Simulation summary

WS2 stack of 6 layers with layer stacking AbA BcB CaC AbA CaC BcB, sites lettered from the bottom, registry given bottom first, anions in caps by optB86b-vdW (remark: not checked against measurements) → mean electrostatic potential at layer 2's atoms minus layer 1's (from the bottom) -49.6 mV, mean electrostatic potential at layer 3's atoms minus layer 2's (from the bottom) -57.6 mV, mean electrostatic potential at layer 4's atoms minus layer 3's (from the bottom) -56.8 mV, mean electrostatic potential at layer 5's atoms minus layer 4's (from the bottom) 56.7 mV, mean electrostatic potential at layer 6's atoms minus layer 5's (from the bottom) 49.6 mV
6-layer stack of BN in Ab Bc Ca Bc Ca Bc stacking, registry given bottom first, anions in caps by r2SCAN+rVV10 (remark: not checked against measurements) → mean electrostatic potential at layer 2's atoms minus layer 1's (from the bottom) 143.4 mV, electron transfer upward from layer 1 to layer 2 -3.27 ×10¹² cm⁻², mean electrostatic potential at layer 3's atoms minus layer 2's (from the bottom) 122.4 mV, electron transfer upward from layer 2 to layer 3 -3.24 ×10¹² cm⁻², mean electrostatic potential at layer 4's atoms minus layer 3's (from the bottom) -117.3 mV, electron transfer upward from layer 3 to layer 4 3.30 ×10¹² cm⁻²
4L GaS (AbbA BccB CaaC AccA stacking), registry given bottom first, anions in caps by rev-vdW-DF2 (remark: not checked against measurements) → mean electrostatic potential at layer 2's atoms minus layer 1's (from the bottom) -9.1 mV, mean electrostatic potential at layer 3's atoms minus layer 2's (from the bottom) -16.1 mV, mean electrostatic potential at layer 4's atoms minus layer 3's (from the bottom) -7.0 mV
a 5-layer stack of MoSe2 in AbA BcB AbA CaC AbA stacking, sites lettered from the bottom, anions in capitals by r2SCAN+rVV10 (remark: not checked against measurements) → mean electrostatic potential at layer 2's atoms minus layer 1's (from the bottom) -38.4 mV, electron transfer upward from layer 1 to layer 2 1.42 ×10¹² cm⁻², mean electrostatic potential at layer 3's atoms minus layer 2's (from the bottom) 47.9 mV, electron transfer upward from layer 2 to layer 3 -1.52 ×10¹² cm⁻², mean electrostatic potential at layer 4's atoms minus layer 3's (from the bottom) 47.9 mV, electron transfer upward from layer 3 to layer 4 -1.53 ×10¹² cm⁻²